First-principles data

When Y2ScZn intermetallic (P4mm, no. 99) is calculated with DFT (PBEsol), the K0 is 53 GPa. When the (101) surface plane of CrNi5 intermetallic (P4/mmm, no. 123) (d_slab = 9.5 Å) is calculated with HSE12 (remark: doubtful), the magnetization M is 1.36 μB per atom. When a neutral Zr-on-Te antisite in a sheet of ZrTe (36-atom cell, Zr-rich) is calculated with hybrid DFT (HSE06) (remark: doubtful: it includes the strain energy of another functional's geometry), the defect formation enthalpy ΔHf is 1.70 eV. When the (110) surface plane of Hf2Nb2Zn intermetallic (I4/mmm, no. 139) (d_slab = 4.7 Å) is calculated with DFT (PBEsol), the surface energy σ is 2.03 J m⁻². When the (11-20) surface plane of Ba2SrZn2Ga2 intermetallic (R-3m, no. 166) (d_slab = 11.2 Å) is calculated with HISS, the near-Fermi-level density of states (DOS, window half-width ≈ 0.2 eV) is 0.652 states/eV per atom. When ScPtNiSn (F-43m) is calculated with r2SCAN+rVV10, the volume per atom is 16.3 Å³/atom. When a neutral P vacancy (4-fold site) in Y2Ir4CuP3 (P-4m2) (40-atom cell, from the pure elements) is calculated with vdW-DF-cx (remark: doubtful: it includes the strain energy of another functional's geometry), the defect formation enthalpy ΔHf is 3.53 eV. We ran HSE12 on Al3PAs2 (Cmc21) (remark: doubtful) and found that its conduction-band effective mass is 0.30 m_0. We ran BEEF-vdW on a F_i (q = 0) center in TaSn2Pt2Se10 (tantalum tin platinum selenide) (P-3m1, no. 164) (supercell size: 45 atoms) and found that its near-Fermi-level density of states (DOS, window half-width ≈ 0.4 eV) is 0.182 states/eV per atom. When a Ge_Al center in MnAlF5 (manganese aluminum fluoride) (Cmcm, no. 63) (1 of 6 replaced) is calculated with hybrid DFT (HSE06), the highest spin magnetic moment among all atomic sites is 4.666 μB. We ran DFT (PBEsol) on LiNi2Cu9 intermetallic (P-3m1, no. 164) and found that its near-Fermi-level density of states (DOS, window half-width ≈ 0.4 eV) is 0.443 states/eV per atom, its G_VRH is 55.90 GPa, its aggregate Young's modulus Y (VRH) is 150.0 GPa, its largest normal-mode wavenumber at the simulation cell's Brillouin-zone center is 443.1 1/cm, its ΔH_mix relative to LiCu3 (Pm-3m) and NiCu3 (Pm-3m) is -18.57 meV per atom and its Voigt-Reuss-Hill Poisson ratio ν_VRH is 0.341. When a Fe_Zr center (site 1 of 4) in Zr5Te6 (zirconium telluride) (P-3m1, no. 164) (1 of 15 replaced) is calculated with DFT (PBEsol), the near-Fermi-level density of states (DOS, window half-width ≈ 0.4 eV) is 0.670 states/eV per atom, the spin polarization around the Fermi energy is -0.97 %, the cell spin magnetic moment is 2.554 μB and the highest spin magnetic moment among all atomic sites is 2.470 μB. We ran DFT (r2SCAN) on a V_Ca (q = 0) center (14-fold site) in Ca5Ga2Al intermetallic (Fmmm, no. 69) (32-atom supercell, referenced to the pure elements) and found that its defect formation enthalpy ΔHf is 1.48 eV. When the (10-10) surface plane of YZrP2 (yttrium zirconium phosphide) (R-3m, no. 166) (d_slab = 6.6 Å) is calculated with hybrid DFT (HSE06), the calculated band gap is 0.00 eV. We ran DFT (r2SCAN) on a neutral Mo vacancy (site 2 of 2) in Nb2Mo3N5 (P-6m2) (40-atom cell) and found that its near-Fermi-level density of states (DOS, window half-width ≈ 0.4 eV) is 0.394 states/eV per atom. We ran DFT (r2SCAN) on S substituting for N in Hf3Zn3N (Fd-3m) (1 in 4) and found that its near-Fermi-level density of states (DOS, window half-width ≈ 0.4 eV) is 0.532 states/eV per atom. When UBi2 (P4/nmm) is calculated with DFT (PBEsol) (remark: not the ground state), the near-Fermi-level density of states (DOS, window half-width ≈ 0.2 eV) is 2.939 states/eV per atom, the spin polarization around the Fermi energy is 84.66 % and the highest spin magnetic moment among all atomic sites is 1.970 μB. When it is measured, the ordered moment is 2.1 μB (Cu2Sb type, for U, neutron diffraction). We ran DFT (PBEsol) on the (100) surface plane of TaNi5 intermetallic (Cmmm, no. 65) (d_slab = 7.2 Å) and found that its near-Fermi-level density of states (DOS, window half-width ≈ 0.2 eV) is 0.894 states/eV per atom. We ran DFT (r2SCAN) on a P_Te center in NiTe (nickel telluride) (R3m, no. 160) (1 of 15 replaced) and found that its a-axis lattice constant is 10.39 Å, its unit-cell parameter c is 3.588 Å, its mean dopant–neighbour distance over the 5 closest atoms is 2.313 Å and its relative change in volume per atom is -2.042 %. We ran DFT (PBEsol) on the (001) surface of BaScTe3 (C2/m) (8.1 Å film) and found that its surface energy σ is 0.45 J m⁻². When ordered Li2Ba0.5Sr0.5O2 (C2/m, no. 12) is calculated with DFT (LDA), the G_VRH is 31.08 GPa, the aggregate Young's modulus Y (VRH) is 81.74 GPa, the Voigt-Reuss-Hill Poisson ratio ν_VRH is 0.315, the aggregate compressional wave velocity VP is 5.223 km/s, the shear sound speed (polycrystalline) is 2.714 km/s and the elastic-constant Debye temperature TD is 390.0 K. When a Te_I center in H4I2O2Sr (C2/m, no. 12) (1 of 6 replaced) is calculated with DFT (PBEsol), the calculated largest spacing between adjacent energy levels near the Fermi level is 3.100 eV and the calculated energy gap between occupied and unoccupied states is 0.316 eV. When a V_Sb (q = 0) center (site 2 of 4) in a sheet of ordered Sb2Se1.5Te1.5 (20-atom supercell, referenced to the pure elements) is calculated with DFT (PBEsol), the defect formation enthalpy ΔHf is 1.65 eV. When an Ag_Zn center in ScPt6Zn intermetallic (P4/mmm, no. 123) (1 of 4 replaced) is calculated with PET-MAD-S 1.6 (machine-learned potential), the energy of substitution is 1.57 eV. We ran AM05 on a V_P (q = 0) center in Ga4N3P (I-42m, no. 121) (32-atom supercell, referenced to the pure elements) (remark: doubtful: it includes the strain energy of another functional's geometry) and found that its defect formation enthalpy ΔHf is 2.70 eV. When Au substituting for Cu in Y3Cu (P4/mmm) (12.5% Au) is calculated with DFT (PBEsol), the near-Fermi-level density of states (DOS, window half-width ≈ 0.4 eV) is 1.307 states/eV per atom. When Mg3Ir2PdIn3 intermetallic (P-62m, no. 189) is calculated with DFT (r2SCAN), the volume per atom is 18.0 Å³/atom. We ran MACE-MPA-0 (machine-learned potential) on Bi4O4STe (Cmmm, no. 65) and found that its K0 is 88 GPa. When ZnGaAlO4 (zinc gallium aluminum oxide) (Imma, no. 74) is calculated with DFT (PBEsol), the ε∞ (isotropic average) is 3.810 and the n∞ (orientational average) is 1.952. When a V_Se (q = 0) center (2-fold site) in InGaSe3 (indium gallium selenide) (C2/m, no. 12) (30-atom supercell, referenced to the pure elements) is calculated with rVV10, the defect formation enthalpy ΔHf is 1.91 eV. When the (100) surface of BaSrGe3 (Cmcm) (9.7 Å film) is calculated with optB88-vdW (remark: doubtful: it includes the strain energy of another functional's geometry), the surface energy σ is 1.03 J m⁻². We ran r2SCAN+SOC on a neutral B interstitial in Nb5Si4 (P63/mcm) (36-atom cell, Nb-rich) (remark: doubtful: it includes the strain energy of another functional's geometry) and found that its defect formation enthalpy ΔHf is 2.06 eV.